DFT-r2SCAN predicts that Y<sub>2</sub>MnSi<sub>2</sub> (C2/m) has a largest atomic moment of 3.47 μB, a magnetisation of 0.00 T, a size of the spin polarisation at Fermi level of 0.00 % and a lead of parallel spins over the best other order of -146 meV per magnetic atom.
DFT-r2SCAN predicts that double perovskite LiLa<sub>2</sub>MoO<sub>6</sub> (remark: the magnetic order is undecided) has a largest atomic moment of 0.48 μB, a magnetisation of 0.09 T and a lead of parallel spins over the best other order of 2 meV per magnetic atom.
r2SCAN+U gives BiNiO(AsO<sub>4</sub>) (P2<sub>1</sub>/c) a largest atomic moment of 1.71 μB, a magnetisation of 0.00 T and a lead of parallel spins over the best other order of -4 meV per magnetic atom.
DFT-r2SCAN predicts that La<sub>4</sub>CoBr<sub>5</sub> (C2/m) has a largest atomic moment of 0.95 μB, a magnetisation of 0.00 T, a size of the spin polarisation at Fermi level of 0.00 % and a lead of parallel spins over the best other order of -168 meV per magnetic atom.
r2SCAN+rVV10 gives NaBa3N (P63/mmc) (remark: the magnetic order is undecided) a largest atomic moment of 0.05 μB, a magnetisation of 0.03 T and a size of the spin polarisation at Fermi level of 16 %.
r2SCAN+rVV10 predicts that GdMn<sub>3</sub>V<sub>4</sub>O<sub>12</sub> (Im-3) (remark: the magnetic order is undecided) has a largest atomic moment of 6.88 μB, a magnetisation of 0.75 T and a lead of parallel spins over the best other order of -2 meV per magnetic atom.
DFT-r2SCAN predicts that Zr<sub>3</sub>Co (P-3m1) (remark: the magnetic order is undecided) has a largest atomic moment of 1.38 μB, a magnetisation of 0.00 T, a size of the spin polarisation at Fermi level of 0.00 % and a lead of parallel spins over the best other order of -1 meV per magnetic atom.
r2SCAN+rVV10 gives PtZn<sub>15</sub>Sn<sub>16</sub>Sb<sub>16</sub>P<sub>16</sub> (P1) a largest atomic moment of 0.25 μB, a magnetisation of 0.00 T and a lead of parallel spins over the best other order of -34 meV per magnetic atom.
OFR2 gives VPt<sub>5</sub> (Cmmm) a largest atomic moment of 0.98 μB, a magnetisation of 0.00 T and a size of the spin polarisation at Fermi level of 0.00 %.
When Co2MnSn (Fm-3m) is measured, the ordered moment is 3.6 μB (L2_1, for Mn). When Co2MnSn (Fm-3m) is measured, the saturation magnetisation is 0.993 T (298 K, effective magnetisation, includes small anisotropy contribution; 100 nm film, ferromagnetic resonance). DFT-r2SCAN gives Co2MnSn (Fm-3m) a largest atomic moment of 3.40 μB, a magnetisation of 1.15 T, a size of the spin polarisation at Fermi level of 29 % and a lead of parallel spins over the best other order of 103 meV per magnetic atom.
DFT-r2SCAN gives Ni<sub>2</sub>Co<sub>3</sub>O<sub>8</sub> (Imm2) (remark: the magnetic order is undecided) a largest atomic moment of 2.39 μB, a magnetisation of 0.00 T and a lead of parallel spins over the best other order of -1 meV per magnetic atom.
DFT-r2SCAN gives monoclinic CeTaO4 (P21/c) (remark: the magnetic order is undecided) a largest atomic moment of 0.92 μB, a magnetisation of 0.14 T and a lead of parallel spins over the best other order of 0.0 meV per magnetic atom.
PBE0 gives Ca<sub>3</sub>Al<sub>8</sub>RhO<sub>16</sub> (Cm) (remark: the magnetic order is undecided) a largest atomic moment of 2.23 μB, a magnetisation of 0.12 T and a lead of parallel spins over the best other order of 0.0 meV per magnetic atom.
DFT-r2SCAN predicts that V<sub>2</sub>GeN (P6<sub>3</sub>/mmc) has a largest atomic moment of 1.00 μB, a magnetisation of 0.00 T, a size of the spin polarisation at Fermi level of 0.00 % and a lead of parallel spins over the best other order of -45 meV per magnetic atom.
Experiment gives EuO (Fm-3m) an ordered moment of 6.9 μB (rock salt, for Eu) and a saturation magnetisation of 2.4 T (extrapolated to 0 K). DFT-HSE06 gives rock-salt europium(II) oxide a largest atomic moment of 6.78 μB, a magnetisation of 2.43 T and a lead of parallel spins over the best other order of 22 meV per magnetic atom.
DFT-r2SCAN gives β-Mn-type Mo<sub>3</sub>Co<sub>2</sub>N a largest atomic moment of 1.65 μB, a magnetisation of 0.48 T, a size of the spin polarisation at Fermi level of 53 % and a lead of parallel spins over the best other order of 24 meV per magnetic atom.
DFT-PBEsol gives VFe<sub>2</sub>B<sub>4</sub> (Immm) a largest atomic moment of 1.08 μB, a magnetisation of 0.48 T, a size of the spin polarisation at Fermi level of 56 % and a lead of parallel spins over the best other order of 5 meV per magnetic atom.
DFT-r2SCAN predicts that CaLa<sub>3</sub>Fe<sub>4</sub>O<sub>12</sub> (Pm) has a largest atomic moment of 3.64 μB, a magnetisation of 0.00 T, a size of the spin polarisation at Fermi level of 0.00 % and a lead of parallel spins over the best other order of -137 meV per magnetic atom.
r2SCAN0 gives Sr<sub>16</sub>MoSi<sub>7</sub>O<sub>32</sub> (P1) (remark: the magnetic order is undecided) a largest atomic moment of 0.87 μB and a magnetisation of 0.03 T.
DFT-r2SCAN gives Ca<sub>8</sub>Zr<sub>3</sub>OsO<sub>16</sub> (C2/m) (remark: the magnetic order is undecided) a largest atomic moment of 0.99 μB, a magnetisation of 0.06 T and a lead of parallel spins over the best other order of -1 meV per magnetic atom.
DFT-r2SCAN gives Y<sub>3</sub>Ni (Pnma) a largest atomic moment of 0.08 μB, a magnetisation of 0.08 T and a lead of parallel spins over the best other order of 7 meV per magnetic atom.
r2SCAN+U gives Ca<sub>3</sub>Cr<sub>2</sub>Si<sub>3</sub>O<sub>12</sub> garnet a largest atomic moment of 2.46 μB, a magnetisation of 0.00 T and a lead of parallel spins over the best other order of -1 meV per magnetic atom.
DFT-r2SCAN predicts that Fe<sub>7</sub>Rh (Im-3m) has a largest atomic moment of 2.95 μB, a magnetisation of 2.40 T, a size of the spin polarisation at Fermi level of 69 % and a lead of parallel spins over the best other order of 176 meV per magnetic atom.
DFT-r2SCAN predicts that Ce<sub>2</sub>Ni<sub>2</sub>Zn (Immm) has a largest atomic moment of 0.63 μB, a magnetisation of 0.00 T, a size of the spin polarisation at Fermi level of 0.00 % and a lead of parallel spins over the best other order of -5 meV per magnetic atom.
DFT-r2SCAN predicts that CrZr3(P2O7)4 (P1) (remark: the magnetic order is undecided) has a largest atomic moment of 1.68 μB, a magnetisation of 0.04 T and a lead of parallel spins over the best other order of 0.0 meV per magnetic atom.
OFR2 predicts that V3Zn (Pm-3n) has a largest atomic moment of 0.84 μB, a magnetisation of 0.00 T and a size of the spin polarisation at Fermi level of 0.00 %.
DFT-r2SCAN gives TmRuZn (Imma) (remark: 4f moments left out) a largest atomic moment of 0.55 μB, a magnetisation of 0.11 T, a size of the spin polarisation at Fermi level of 9 % and a lead of parallel spins over the best other order of 8 meV per magnetic atom.
r2SCAN0 gives Ca23PdZr4O32 (Cmmm) (remark: the magnetic order is undecided) a largest atomic moment of 1.39 μB and a magnetisation of 0.03 T.
DFT-HSE06 predicts that TiMoN2 (P63/mmc) has a largest atomic moment of 0.21 μB and a magnetisation of 0.15 T.
DFT-HSE06 gives Ruddlesden-Popper Sr3Fe2O6 (I4/mmm) a largest atomic moment of 3.77 μB, a magnetisation of 0.00 T and a lead of parallel spins over the best other order of -185 meV per magnetic atom.
r2SCAN+rVV10 predicts that Ba<sub>2</sub>Ni<sub>2</sub>Ga (P-3m1) (remark: the magnetic order is undecided) has a largest atomic moment of 0.04 μB, a magnetisation of 0.05 T and a size of the spin polarisation at Fermi level of 4 %.
DFT-HSE06 predicts that Ca6ScCr(BO3)6 (R-3) (remark: the magnetic order is undecided) has a largest atomic moment of 2.44 μB, a magnetisation of 0.10 T and a lead of parallel spins over the best other order of 0.0 meV per magnetic atom.